DFT results

harmonic transition-state theory on optB88-vdW//rev-vdW-DF2 run on Al(CH₃)₃Cl_ads + Rh(CO)₂_ads → Al(CH₃)₂Cl_ads + Rh(CH₃)(CO)₂_ads over Rh(100) (remark: the same calculation in rev-vdW-DF2 missed its lab check on barriers; the path may rise further; only an estimate, as no saddle converged; further bonds break past the saddle) finished: log10 of the reverse rate constant in s⁻¹ at 300 °C, per site at unit coverages = 0.6
PBEsol on r²SCAN geometries run on substitutional Ni on the Ta site in amorphous Ni₅₀Ta₅₀, sample mean, one value per site (remark: the same calculation in r2SCAN missed its lab check; a learned potential made the glass; only 2 sites gave a value; sites were chosen for an easy hop of the host's atom) finished: vacancy-hop activation energy relative to Ta self-diffusion (migration barrier difference minus binding energy) = 0.94 eV
HSE06 ΔSCF on r²SCAN+rVV10 geometries run on bare (100)-oriented germanium surface with asymmetric dimers in a primitive (2×2) pattern, C atom (bonded to 3 H and N; one of 3 alike) of intact adsorbed NMe3, 0.78 nm⁻² coverage finished: EB(C 1s) (adsorbate-free surface E_vac = 0, calibrated to one experimental line) = 290.94 eV
r²SCAN ΔSCF run on gallium zinc oxide (amorphous, 1 Ga per 2 Zn), O atom (neighbours Ga at 1.82 Å (which has 4 O), Zn at 1.95 Å (4 O), Zn at 1.96 Å (4 O)), undefected host, quenched structure no. 5 (remark: not checked against measurements; a learned potential made the glass) finished: ΔEB(O 1s) with respect to the pristine-film O average = 0.04 eV
HSE06 on r²SCAN geometries run on indium zinc oxide (amorphous, 1 In per 2 Zn), In atom (neighbours O at 2.09, 2.11, 2.12 and 2.22 Å; nearest metal Zn at 2.99 Å; 1.99 Å from the defect) with the most spin in its sphere at an O vacancy with one H 2.0 Å away (charge 0; as H on metal; the missing O was bonded to 2 In and 2 Zn; the metals nearest to the vacant site are Zn at 1.9 Å, In at 2.0 Å, In at 2.2 Å, Zn at 3.0 Å and Zn at 3.3 Å) (remark: not checked against measurements; a learned potential made the glass; it may ionize in a larger cell; this method's Ga and In couplings were 30 to 70% too small in two measured radicals; the isotropic part lacks core polarization; this form is never the stable one in HSE06) finished: ¹¹⁵In Fermi contact hyperfine coupling = 1589 MHz, weakest principal hyperfine coupling to the indium-115 nucleus = 1521 MHz, second-strongest principal hyperfine coupling to the indium-115 nucleus = 1523 MHz, ¹¹⁵In hyperfine coupling tensor principal component (largest in magnitude) = 1723 MHz
DD-PBE0 on HSE06 geometries run on monoclinic zirconia (P2₁/c), Cl_O-Hf_Zr associate, charge 0, spin 1/2, on the O site with 3 Zr at a mean 2.09 Å, about C1 symmetry, nucleus: O with 4 Zr at 2.10 to 2.30 Å, 2.1 Å from the atom with the most spin finished: ¹⁷O isotropic hyperfine coupling constant = 1.67 MHz, anisotropic part b of the ¹⁷O hyperfine interaction (A∥ = a_iso + 2b) = -6.60 MHz, ¹⁷O nuclear quadrupole coupling e²Qq/h = -0.44 MHz, net spin within the atom's Voronoi cell = 0.071 electrons
optB88-vdW//rev-vdW-DF2 run on NO* dissociation to N* and O* on the Al-terminated Ni₂Al₃(101̄1) surface (remark: the same calculation in rev-vdW-DF2 missed its lab check) finished: intrinsic activation energy of the surface step, from the adsorbed reactant = 0.02 eV
ωB97M-V//r²SCAN+rVV10 run on sixfold-coordinated site on ScF₃(100), ligand transfer F* + TiCl4 → Cl* + TiFCl3, which hands Cl to a top Sc atom (originally bonded to 6 F), 1.62 nm² supercell (remark: r2SCAN+rVV10 missed its lab check on barriers; a higher saddle may lie on the way; a lower path may exist; a more strongly bound state lies off this path) finished: maximum energy climb along the path through desorption, from any state to a later one = 1.53 eV
LDA run on Mn-decorated Σ9 [11̄0] (221) symmetrical tilt GB in CsCl-type RuAl (Mn on Ru sites), segregant areal density 3.75 nm^-2 finished: magnetic moment of the Mn solute = 2.98 μB
r²SCAN+rVV10 run on amorphous hydrogenated silicon carbonitride (a-SiCN:H) containing 21 at.% hydrogen (Si₄₆N₃₂C₂₆H₂₈ model), one Xe atom, at one cell's bottleneck, in a ring of 11 Si, 4 C and 7 N atoms, centred 1.66 Å from the nearest atom of the undisturbed glass, closest contact Xe to H 2.37 Å (remark: the glass is a bond-switching model; counted from a lower form of the glass) finished: diffusion jump length λ = 5.2 Å, Δr_max of the glass atoms (initial to final state of the jump) = 0.7 Å, ETS − E(shallower site) for that single hop at coarser settings = 0.03 eV, ΔE‡ for that one hop from the deeper to the shallower site (coarser settings) = 4.26 eV
r²SCAN run on indium gallium zinc oxide (ZnInGaO₄) (R3m), point defect Si_O, Si_O in an ordered model, O site with 1 Zn / 3 In nearest neighbours, defect charge +4, Si displaced from the lattice site, interstitial-plus-vacancy-like finished: length of each of the 3 shortest Si–O contacts, counting neighbors of Si and of its unrelaxed position = 1.63 Å, 4th shortest Si···O contact distance among O atoms adjacent to Si or to its initial position = 1.69 Å, minimum silicon–indium separation within the combined coordination environment of Si and its starting site = 2.81 Å, length of each of the 2nd through 3rd shortest Si–In contacts, counting neighbors of Si and of its unrelaxed position = 3.62 Å, minimum silicon–zinc separation within the combined coordination environment of Si and its starting site = 5.21 Å
DD-r²SCAN run on MgO (Fm-3m), vacancy of Mg, net spin 1 μB at charge -1 and 0 μB at charge -2 (remark: such values missed their lab check) finished: photoluminescence linewidth at 0 K for recombination of a conduction-band electron with the defect in charge state -1 = 0.78 eV, FWHM at 0 K of the luminescence from hole capture by a centre of charge -2 = 0.61 eV